- wurtzite aluminum nitride (space group #186), Zn-vacancy pair (Zn_{Al}–V_{N}), charge -1, spin 1/2, about Cs symmetry, nucleus: N with 4 Al at 1.87 to 1.89 Å, 1.88 Å from the atom with the most spin: r2SCAN on HSE06 geometries quadrupole coupling eQVzz/h of ¹⁴N -0.18 MHz, net spin on the atom (in its Voronoi cell) 0.049 electrons